At the r2SCAN+rVV10 level, Cu₂MnSnTe₄ [I4̄2m] shows a modulus of rigidity of 19 GPa and a Young's modulus of 52 GPa.
At the DFT-HSE06 level, Y₂MoO₆ [P2₁2₁2₁] shows a theoretical direct gap Eg^dir of 3.94 eV.